{"compound": "Sc2GaTiO6", "space_group": "Pbcm", "method": "r²SCAN+U", "mass per unit volume [g/cm^3]": 4.67, "energy above the convex hull of competing phases [meV per atom]": 34}
{"compound": "Sr3Y2Sb4", "space_group": "I-4", "method": "r2SCAN", "formation energy from the elements [eV/atom]": -1.22}
{"compound": "SnSe3", "space_group": "I4/mmm", "method": "r²SCAN+rVV10", "magnetic moment [Bohr magnetons per atom]": 0.00}
{"compound": "BiTiOsO6(111)", "space_group": "P21", "method": "r2SCAN", "remark": "may be polar", "surface energy [J/m^2]": 0.96}